* bare Cu(111) slab, reacted SiH2Br2 (split into BrH2Si (on Cu) and Br (on Cu)), areal coverage of 1.14 per square nanometer: r2SCAN on r2SCAN+rVV10 geometries (remark: other products may be lower) WF after adsorption 4.81 eV
* amorphous multicomponent oxide with In, Ga and Zn cations in a mole ratio of 5:1:6, O atom (bonded to 2 In and 1 Zn; to 3 In and 1 Zn without the defect; 2.89 Å from the defect) at an O vacancy holding one H (charge -1; as H on metal; the missing O was bonded to 1 In and 2 Zn; nearest metals Zn at 1.9 Å, Zn at 2.0 Å, In at 2.4 Å, In at 2.7 Å and Zn at 2.8 Å): r²SCAN (remark: such values missed their lab check; a learned potential made the glass; metals trap two of the electrons, and in HSE06 such forms are almost never as stable as charge +1) ¹⁷O quadrupolar coupling constant C_Q 2.10 MHz, η$_Q$ 0.65
* Br-terminated Si(100)-(2×1) (one Br per dimer atom), one impact of a neutral 25 eV Kr atom, polar angle 0°, aim 0.1 Å from highest Si, trajectory clearing Br at 2.1 Å above the top by 0.77 Å and Si at the top by 0.10 Å, T$_{slab}$ = 0 K: r2SCAN+rVV10 on r2SCAN geometries (remark: not checked against measurements; one trajectory, not a mean) permanent energy change of the relaxed substrate and any sputtered or scattered species at rest, referenced to the unbombarded substrate and free projectile 5.72 eV
* surface step SiH$_3$N(C(CH$_3$)(NCH$_3$))(CH$_3$)* → SiH$_2$N(C(CH$_3$)(NCH$_3$))(CH$_3$)* + H* on the Ni/Si-terminated NiSi(010) surface (axes b < a < c): optB88-vdW//rev-vdW-DF2 (remark: not checked against measurements) ΔE$_{rxn}$ (species adsorbed separately) -0.92 eV